With HSE06, we obtain for the orthorhombic Ta-Nb-Fe compound Ta₃Nb₂Fe (100) surface (space group Cmmm) (9.0 Å thick) a net magnetic moment μ of 0.26 Bohr magnetons per atom. With HSE12, we obtain for the tetragonal Co-Ni-Zn compound CoNi₂Zn (100) surface (space group I4/mmm) (7.1 Å thick) (remark: doubtful: the cells may be in different spin or electronic states, so their differences needn't come from the stated change) a net magnetic moment μ of 0.90 Bohr magnetons per atom. Calculations on the tetragonal Fe-Pt compound Fe₃Pt (100) surface (space group I4/mmm) (3.7 Å thick) with r²SCAN yield a net magnetic moment μ of 2.51 Bohr magnetons per atom. With PBEsol, we obtain for the (100) surface of DyCo2Si2 (space group I4/mmm) (3.8 Å film) a net magnetic moment μ of 0.93 Bohr magnetons per atom. With LDA, we obtain for a slab model of the (100) surface of Ru-Ir-Co compound Ru₄Ir₄Co (around 8 Å in thickness, indices relative to the ordered structure's axes, outermost Ir exchanged for Cu) a net magnetic moment μ of 0.09 Bohr magnetons per atom. Calculations on the rhombohedral Nb-Mn compound Nb₆Mn₇ (101̄1) surface (space group R3̄m) (8.2 Å thick) with r²SCAN (remark: doubtful) yield a net magnetic moment μ of 1.01 Bohr magnetons per atom. Calculations on the (100) surface of La2Cr2CSi2 (space group I4/mmm) (7.9 Å film) with r²SCAN yield a net magnetic moment μ of 0.58 Bohr magnetons per atom. Calculations on monoclinic Sn₂Fe₂Ag₄Se₇S (space group Pm) with TM (remark: not the ground state) yield a net magnetic moment μ of 0.50 Bohr magnetons per atom. Calculations on tetragonal Fe-Ni-Zn compound FeNiZn₂ (space group P4/mmm) with r²SCAN yield a net magnetic moment μ of 0.63 Bohr magnetons per atom. Calculations on a slab model of the (110) surface of Hf-Mn-Rh compound Hf₂MnRh (roughly 9 angstroms thick) with LDA yield a net magnetic moment μ of 0.26 Bohr magnetons per atom. Calculations on a slab model of the (001) surface of Rh-Ni compound Rh₂Ni₃ (roughly 13 Å in thickness, a {110} face of the cubic parent, outermost nickel substituted with platinum) with HSE06 yield a net magnetic moment μ of 1.03 Bohr magnetons per atom. Calculations on a slab model of the (110) surface of lanthanum antimonide LaSb (~15 Å thick, outermost La replaced by Gd) with HSE06 yield a net magnetic moment μ of 1.54 Bohr magnetons per atom.